First-principles data

r2SCAN+rVV10 gives Hf7Ni8Sn4Sb4 in I-4m2 a K_0 of 133 GPa.